{"compound": "PtNiSi₂", "space_group": "Pmn2₁, orthorhombic", "system": "(100) surface plane, 5.2 Å thick", "method": "DFT (PBEsol)", "work function [eV]": 4.77}
{"compound": "InAlTe₃", "space_group": "R-3, rhombohedral", "system": "(0001) surface plane, 13.0 Å thick", "method": "PBE+D3(BJ)", "remark": "doubtful", "D(E) averaged from about 0.2 eV below to about 0.2 eV above EF [states/eV per atom]": 0.117}